Simulation summary

[HSE06] Pb₃CdSnS₅ (R3m, #160): formation energy = -0.51 eV per atom
[PBEsol] NiSiP₂ (Ima2, #46): formation energy = -0.26 eV per atom
[HSE06] Y6Rh2Al5ZnGe4 (Amm2): formation energy = -1.01 eV per atom
[HSE06] ZrNi₂Zn₃ (P6/mmm, #191) (remark: doubtful: it includes the strain energy of another functional's geometry): formation energy = -0.32 eV per atom
[BEEF-vdW] FrKCuAuTe₂ (P3m1, #156): formation energy = -0.62 eV per atom
[vdW-DF-cx] SrCuS₂ (Cmcm, #63) (remark: doubtful: it includes the strain energy of another functional's geometry): formation energy = -1.30 eV per atom
[LDA] Ti4MgSiC2 (P-6m2): formation energy = -0.69 eV per atom
[r²SCAN] SnHg₂Zn₃Se₆ (C2, #5) (remark: doubtful: it includes the strain energy of another functional's geometry): formation energy = -0.38 eV per atom
[BEEF-vdW] Ti₂WFe₃ (P4/mmm, #123): formation energy = -0.20 eV per atom
[HSE06] K₂NaFeBr₆ (Fm3̄m, #225) (remark: not the ground state): formation energy = -1.43 eV per atom
[vdW-DF2] Ag₃CuBr₈ (R3̄m, #166): formation energy = -0.61 eV per atom
[HSE06] B₃AlNAs₃ (P3m1, #156): formation energy = 0.29 eV per atom
[LDA] CdSiCl₆ (R3̄, #148) (remark: doubtful: it includes the strain energy of another functional's geometry): formation energy = -1.26 eV per atom
[optB88-vdW] RhCo₂Ir₂Al₅ (P4/mmm, #123): formation energy = -0.85 eV per atom
[HSE06] MnNiCl₆ (P3̄1m, #162) (remark: doubtful: it includes the strain energy of another functional's geometry): formation energy = -0.95 eV per atom
[r²SCAN+SOC] Pt3Cu2 (R-3m) (remark: doubtful: it includes the strain energy of another functional's geometry): formation energy = -0.14 eV per atom
[LDA] WRhCoCu (F4̄3m, #216): formation energy = 0.06 eV per atom
[r²SCAN] Al2PbZrO6 (R3), R3 order with 23% unlike pairs: formation energy = -2.84 eV per atom
[SOGGA] IrNi6Au (P4/mmm) (remark: doubtful: it includes the strain energy of another functional's geometry): formation energy = 0.04 eV per atom
[WC] In₇N₂P₅ (I4̄m2, #119) (remark: doubtful: it includes the strain energy of another functional's geometry): formation energy = -0.07 eV per atom
[vdW-DF-cx] MnZn₃Te₂Se₂ (Cmm2, #35) (remark: not the ground state; doubtful: it includes the strain energy of another functional's geometry): formation energy = -0.36 eV per atom
[HSE06] ordered Hf₀.₅Zr₀.₅N (P6̄m2, #187) (remark: doubtful: it includes the strain energy of another functional's geometry): formation energy = -1.79 eV per atom
[HSE06] IrZrTe4 (P2/m) (remark: doubtful: it includes the strain energy of another functional's geometry): formation energy = -0.64 eV per atom
[PBEsol] Cu₂CdSiS₄ (Aem2, #39): formation energy = -0.44 eV per atom
[MS1] Mo3Ru2Cu3 (R32): formation energy = 0.26 eV per atom
[r²SCAN] Ca2LuAu7P3 (I-4m2): formation energy = -0.59 eV per atom
[PBEsol] Sr4Au2O (P21/m): formation energy = -1.16 eV per atom
[rSCAN] HfRhPdZn (I4̄m2, #119) (remark: doubtful: it includes the strain energy of another functional's geometry): formation energy = -0.80 eV per atom
[MACE-MPA-0 (machine-learned potential)] In₂Ge₂O₇ (indium digermanate) (P4₃2₁2, #96): formation energy = -1.75 eV per atom
[PET-OMAD-S (machine-learned potential)] TiSn₂PtS₈ (Cm, #8) (remark: doubtful: it includes the strain energy of another functional's geometry): formation energy = -0.64 eV per atom
[r²SCAN] MgAlInSnO₆ (R3, #146): formation energy = -2.45 eV per atom
[LDA] Al₃B₃N₄P₂ (P3m1, #156) (remark: doubtful: it includes the strain energy of another functional's geometry): formation energy = -0.91 eV per atom